Calculated properties

r2SCAN run on amorphous In-Zn oxide (In:Zn = 1:2), O atom (bonded to 4 Zn; to 1 In and 3 Zn without the defect; 3.32 Å from the defect) at an O vacancy with one H 3.9 Å away (charge -1; as H on metal; the missing O was bonded to 1 In and 3 Zn; the metals nearest to the vacant site are In at 1.7 Å, Zn at 1.8 Å, In at 2.4 Å, In at 2.5 Å and Zn at 3.2 Å) (remark: not checked against measurements; a learned potential made the glass; it may ionize in a larger cell; metals trap two of the electrons, and in HSE06 such forms are almost never as stable as charge +1; includes a lasting rearrangement of the glass; without the cell's charged background, about 0.2 eV higher per unit of positive charge; with the core hole its sign may differ) finished: initial-state O 1s binding energy relative to the average for oxygen in the defect-free film = -0.10 eV, initial-state ΔBE(O 1s) vs. the same atom without the defect = 0.15 eV
RPBE//rev-vdW-DF2 run on Mo(CH2CHCHCH2)3* dissociation to Mo(CH2CHCHCH2)2(CH2CHCCH2)* + H* on H/Mo(110) with an initial coverage of 11.4 H atoms/nm², surface cell area 1.75 nm² (remark: the clean surface was searched harder than the layer) finished: transition-state destabilisation relative to the clean surface, both energies referenced to the gas (positive = less stable) = 3.16 eV
r2SCAN on r2SCAN+rVV10 geometries run on amorphous GeS2, one CO molecule (remark: not checked against measurements; a learned potential made the glass) finished: insertion energy at the most favorable site (from the gas phase, negative when bound, median across 5 cells) = -0.08 eV
transition-state theory on r2SCAN+rVV10 with PBEsol's prefactor run on Na/Rh(110) (single adatom) (remark: this method missed its lab check on barriers; the slab's magnetism may be an artefact) finished: hop frequency per pathway in the easiest direction at 25 °C = 5.9e+10 s⁻¹
HSE06 on r2SCAN geometries run on amorphous multicomponent oxide with In, Ga and Zn cations in a mole ratio of 1:1:2, Zn atom (bonded to 4 O at 1.89 to 2.09 Å), quenched structure 7, no defects (remark: such values missed their lab check; a learned potential made the glass) finished: ⁶⁷Zn NQCC (C_Q) = 30.6 MHz
rev-vdW-DF2 run on single Y adatom on clean AlN(10-10) (remark: the same calculation in r2SCAN+rVV10 missed its lab check on metal adatoms) finished: E_ads (vs. isolated atom, negative = bound) = -4.293 eV
HSE06 at r2SCAN's lattice run on zinc-blende GaAs (F-43m), N on As's site next to a vacancy of As, charge +1, C1 symmetry, local vibrational mode: the 2nd highest of 3 (remark: the cell may be too small) finished: harmonic mode frequency ω (64-site supercell, Brillouin zone sampled at one point) = 445 cm⁻¹
r2SCAN+rVV10 run on amorphous InGaZnO4 with 6.9 OH per nm², band of the Ga-O stretch of OH bonded to Ga (one mode per cell) at the reacting site after the step O-AlCl2* + H2O → O-AlCl(OH)* + HCl (earlier: AlCl3 monomer binds at O-H and loses Cl as HCl), 1.2 nm² cell (remark: one small patch, and a learned potential made the glass; noisy force constants; the product may have lower forms) finished: Cartesian spring constant between the bonded atoms along the internuclear axis = 15.8 eV/Å²
ωB97M-V//ωB97X-D3(BJ) run on the gas-phase dissociation ZrF(NMe2)⁺ → ZrF + NMe2⁺ (rearranged) (remark: not checked against measurements; a ground state's spin is unsure) finished: energy of dissociation at 0 K = 3.42 eV
r2SCAN run on monoclinic HfO2, nitrogen incorporated on the oxygen sublattice neighboring tantalum incorporated on the hafnium sublattice, 4-coordinate O site, mean O–Hf bond length 2.20 Å, spin-only moments 0 μB (charge 0) and 1 μB (charge -1) (remark: the host also self-traps holes; such values missed their lab check) finished: luminescence band width at 0 K for capture of a hole by the defect with charge -1 = 0.50 eV
G0W0@ωB97X-D3(BJ)//ωB97X-D3(BJ) run on gaseous SnCl(NMe2)2, name: chlorobis(dimethylamido)tin (remark: not checked against measurements) finished: EB of occupied level 19 (numbered from the HOMO, degenerate levels grouped) = 17.0 eV, EB of occupied level 20 (numbered from the HOMO, degenerate levels grouped) = 20.1 eV, EB of occupied level 21 (numbered from the HOMO, degenerate levels grouped) = 20.4 eV, EB of occupied level 22 (numbered from the HOMO, degenerate levels grouped) = 22.9 eV, EB of occupied level 23 (numbered from the HOMO, degenerate levels grouped) = 23.9 eV, EB of occupied level 24 (numbered from the HOMO, degenerate levels grouped) = 27.4 eV
PBEsol on r2SCAN geometries run on Ta4N3 (I4/mmm), Ge on N's site, vacancy-ordered rock-salt structure, the lowest of the inequivalent sites (remark: not checked against measurements) finished: dissolution energy of Ge with bulk Ge and N2 as reference states = 6.28 eV
optB88-vdW//rev-vdW-DF2 run on Ir(CH2CHCH2)3* on CO-precovered Ir(211), 7.7 CO nm⁻², surface cell area 1.82 nm² (remark: the same calculation in rev-vdW-DF2 missed its lab check on clean surfaces) finished: adsorption energy (negative values indicate binding) = -2.59 eV, coverage-induced change in adsorption energy from the clean surface (positive if weaker) = 2.73 eV
r2SCAN+rVV10 run on Pca2₁ Hf0.25Zr0.75O2 with 3.12% Si on the cation sites, zero external stress, random alloy modelled by one Zr24Hf7SiO64 SQS finished: unit-cell volume per cation site = 33.61 Å^3, average polar distortion amplitude per anion, measured from the fluorite positions = 0.259 Å
DD-RSH-CAM run on tetragonal TiPbO3, arsenic incorporated on the lead sublattice (remark: a lower state may be missing; a charge may not be stable; this method missed its lab check) finished: (0/-) level's depth below the conduction band minimum = 0.04 eV
ωB97X-D3(BJ) run on product complex of the gas-phase ligand exchange Al(C2H5)2(CH3) + Al(CH3)3 → Al(C2H5)(CH3)2 + Al(C2H5)(CH3)2, singlet spin state finished: Al–C bond length (longer bond formed by the reaction) = 2.12 Å, Mayer bond order (MBO) of the longer Al–C bond made in the reaction = 0.59
r2SCAN-D4//rev-vdW-DF2 run on solid Mn(C5H4tBu)2, molecular crystal, space group P21/c, 2 formula units per primitive cell (remark: the same calculation in rev-vdW-DF2 missed its lab check on differences between like compounds) finished: solid-to-gas enthalpy change at 298 K = 91.5 kJ/mol
harmonic transition-state theory on optB88-vdW//rev-vdW-DF2 run on the reaction SiH3Cl* → SiH3* + Cl* on Ni-terminated δ-Ni2Si(100) (axes b < a < c) precovered with 2.9 PF3 per nm², 1.05 nm² cell (remark: the same calculation in rev-vdW-DF2 missed its lab check on clean surfaces' barriers; the layer rearranges into a higher form than its reference, and a lower one may exist; the barrier may be too high, as the path starts above the reactants' lowest state) finished: log₁₀(k_−1/s⁻¹), reverse step, per site with θ = 1 for each reacting adsorbate, T = 300 °C = 4.5
HSE06 run on quartz (SiO2) (No. 154), germanium incorporated on the silicon sublattice neighboring the copper interstitial, charge +2, spin 1/2, about C1 symmetry, nucleus: Cu with 4 O at 1.88 to 2.24 Å, part of the defect and with the most spin (remark: transition-metal guests' couplings missed their lab check; much of the isotropic part may be the PAW potential's error; the orbital term is left out, and may be large) finished: ⁶³Cu A-tensor eigenvalue with the smallest absolute value = -30.0 MHz, ⁶³Cu principal hyperfine coupling constant (intermediate in magnitude) = -368 MHz, largest-magnitude principal ⁶³Cu HFCC = 669 MHz, A_iso^core(⁶³Cu) = -235 MHz
r2SCAN+rVV10 run on hydroxylated α-Al2O3(1-102), with 4.1 terminal OH and 4.1 bridging OH per nm², after adsorbing 4.9 HF per nm², 1.22 nm² surface cell (remark: the starting surface has a lower form) finished: average Bader charge on added F atoms coordinated to 1 Al = -0.87 e, average F–Al bond length of added F bonded to 1 Al = 1.746 Å
r2SCAN on HSE06 geometries run on rutile SnO2 (No. 136), cobalt incorporated on the tin sublattice, charge 0, spin 1/2, about D2h symmetry, nucleus: Sn with 6 O at 2.05 to 2.08 Å, 3.15 Å from the atom with the most spin, mean of 2 alike finished: Voronoi atomic spin population ρ = -0.002 electrons
optB88-vdW//rev-vdW-DF2 run on the reaction AlCl3* → AlCl2* + Cl* on Al-terminated D023-ZrAl3(110) (remark: this method puts whole depositions too far uphill) finished: ΔE_rxn (species adsorbed separately) = 0.02 eV
PBEsol on HSE06 geometries run on cubic BN, magnesium incorporated on the boron sublattice, charge 0, spin 1/2, about C3v symmetry, nucleus: B with 4 N at 1.50 to 1.59 Å, 3.23 Å from the atom with the most spin, mean of 6 alike (remark: the sign means little, as η is near 1) finished: boron-11 quadrupole coupling constant (QCC) = -0.56 MHz
r2SCAN run on α-Si3N4, aluminum interstitial (remark: the spin is unsure; a lower state may be missing) finished: unpaired-spin count for q = -5 = 0.0
B2GP-PLYP-D3(BJ)//ωB97X-D3(BJ) run on gas-phase dissociative ionization e⁻ + MoCl5(OSiMe3) → MoCl5⁺ + OSiMe3 + 2 e⁻ (remark: not checked against measurements) finished: thermochemical threshold at 0 K = 11.91 eV
HSE06 on r2SCAN geometries run on amorphous multicomponent oxide with In, Ga and Zn cations in a mole ratio of 2:1:3, O atom (bonded to 2 In and 1 Zn; 3.51 Å from the defect) at an O vacancy (charge 0; the missing O was bonded to 3 In; nearest metals In at 1.9 Å, In at 2.0 Å, In at 2.6 Å, Ga at 2.7 Å and Ga at 3.2 Å) (remark: such values missed their lab check; a learned potential made the glass) finished: nuclear quadrupole coupling constant C_Q of ¹⁷O = 5.48 MHz
G0W0@ωB97X-D3(BJ)//ωB97X-D3(BJ) run on gaseous AlCl3, name: aluminium trichloride finished: EB of occupied level 1 (numbered from the HOMO, degenerate levels grouped) = 12.1 eV
collision theory for hard spheres 5 Å across run on vapor-phase ligand-exchange reaction of Sc(N(CH3)2)3 with SiH2Cl2 to Sc(N(CH3)2)2Cl + SiH2ClN(CH3)2 (remark: not checked against measurements; no saddle was found, and the real rate may be far lower) finished: upper limit to log₁₀ k at 100 °C (high-pressure limit, k in cm³ molecule⁻¹ s⁻¹) = -9.6, upper limit to log₁₀ k at 200 °C (high-pressure limit, k in cm³ molecule⁻¹ s⁻¹) = -9.5, upper limit to log₁₀ k at 300 °C (high-pressure limit, k in cm³ molecule⁻¹ s⁻¹) = -9.5, upper limit to log₁₀ k at 400 °C (high-pressure limit, k in cm³ molecule⁻¹ s⁻¹) = -9.4
r2SCAN run on amorphous multicomponent oxide with In, Ga and Zn cations in a mole ratio of 2:1:1, O atom (bonded to 4 In; 3.38 Å from the defect) at interstitial H (charge +1; as a hydroxyl; nearest metals Zn at 2.5 Å, In at 2.5 Å, Ga at 2.7 Å, In at 2.7 Å and In at 2.9 Å) (remark: such values missed their lab check; a learned potential made the glass; includes a lasting rearrangement of the glass) finished: nuclear quadrupole coupling constant C_Q of ¹⁷O = -2.26 MHz, ηQ = 0.60
r2SCAN ΔSCF on r2SCAN+rVV10 geometries run on clean GaN(10-10) slab, N atom (bonded to H and 2 C, and to Ga of the surface; donating an H bond to N) of intact adsorbed HNMe2, areal coverage of 1.01 per square nanometer (remark: its lab check passed, but had no case like this) finished: N 1s core ionization energy (relative to the vacuum level of the surface with no adsorbate, calibrated using one experimental peak) = 405.32 eV, N 1s chemical shift referenced to the substrate's own N 1s line = 3.53 eV, N 1s initial-state shift vs. the substrate line = 2.14 eV, core-hole screening contribution to the N 1s BE shift relative to the substrate signal = 1.39 eV
r2SCAN run on VN (P-6m2), Pt migration by the interstitial mechanism (remark: not checked against measurements) finished: migration barrier in all three dimensions = 1.11 eV, transition-state solution energy of Pt, highest saddle, vs. elemental bulk Pt = 15.17 eV
optB88-vdW//rev-vdW-DF2 run on reaction Pt(CH3)(Cp)* → Pt(Cp)* + CH3* on Pt(111) (remark: the same calculation in rev-vdW-DF2 missed its lab check; an adsorbate's ring lies on the surface, and has nearly left its metal) finished: ETS − EIS, with the adsorbed reactant as initial state = 0.64 eV